First-principles data

Crystal & Space group & System & Theory & Remark & Result \\
\hline
RbLiZnSe$_{2}$ & No. 119 & - & DFT-PBEsol & without LO-TO splitting & highest zone-center phonon frequency 376 cm⁻¹ \\
SrYSn4 & I-4m2 & - & DFT-HSE06 & without LO-TO splitting & highest zone-center phonon frequency 183 cm⁻¹ \\
Zr$_{2}$AgAuZn$_{2}$ & No. 187 & - & DFT-HSE06 & - & lowest optical phonon at the zone centre (negative if imaginary) 81.38 cm⁻¹ \\
LaW$_{2}$Si$_{2}$C & No. 123 & - & PET-OMAD-S (machine-learned potential) & - & bulk modulus 171 GPa \\
stannite Cu$_{2}$ZnGeTe$_{4}$ & - & - & vdW-DF2 & - & formation energy -0.2 eV per atom \\
PtAgCu$_{2}$ & No. 99 & - & optB86b-vdW & - & calculated band gap 0.0 eV \\
Co$_{4}$Ni & No. 71 & (100) in-plane biaxial strain of +2.4%, no out-of-plane cell relaxation & DFT-r2SCAN & - & net magnetic moment 1.7 μB per atom \\
Cd$_{4}$MgSeTe$_{4}$ & No. 160 & - & DFT-PBEsol & - & calculated smallest direct gap 0.546 eV \\